Simulation summary

Task: estimate the HSE06 + one-dimensional multiphonon theory result for titanium incorporated on the silicon sublattice (Ti_Si) in β-Si₃N₄ (M_tot = 1 μ_B at q = -1, M_tot = 2 μ_B at q = -2) (remark: other routes probably dominate; depends on where the coupling is taken; such values missed their lab check badly, and real capture can be far faster).
Answer: electron capture cross section by direct multiphonon emission at room temperature for the defect in charge state -1 1e-20 cm², electron capture cross section by direct multiphonon emission at 150 K for the defect in charge state -1 1.5e-21 cm², electron capture cross section by direct multiphonon emission at 450 K for the defect in charge state -1 2.5e-20 cm², direct multiphonon electron capture coefficient at room temperature for the defect in charge state -1 1.4e-13 cm³/s and E_σ for electron capture near 300 K, initial charge state q = -1 0.06 eV

Task: estimate the HSE06 + one-dimensional multiphonon theory result for sulfur incorporated on the oxygen sublattice (S_O) in InGaZnO₄ (#10) (with an ordered cation distribution, O site with local environment 2 Ga + 2 Zn, mean neighbour distance 2.03 Å, net spin moment 1 μB when the charge is +1 and 0 μB when it is 0, in a metastable geometry when it is 0) (remark: one charge is never the lowest (negative U); such values missed their lab check badly, and real capture can be far faster).
Answer: direct NMP hole capture cross section, 300 K, charge state 0 3e-15 cm², direct NMP hole capture cross section, 150 K, charge state 0 3.9e-15 cm², direct NMP hole capture cross section, 450 K, charge state 0 2.6e-15 cm², hole trapping coefficient at room temperature via direct multiphonon emission, trap charge state 0 prior to capture 2.4e-08 cm³/s and E_a of the hole-capture cross-section σ_p(T) around 300 K (initial charge state q = 0) -0.01 eV